monoclinic HfO2 (P2_1/c), Nb–Zr defect pair (NbHf–ZrHf), charge -1, spin 1, about C1 symmetry, nucleus: Nb with 7 O at 2.11 to 2.28 Å, part of the defect and with the most spin by PBEsol on HSE06 geometries (remark: transition-metal guests' couplings missed their lab check; the orbital term is left out, and may be large) → axial part (A∥ − A_iso)/2 of the niobium-93 hyperfine tensor 25.5 MHz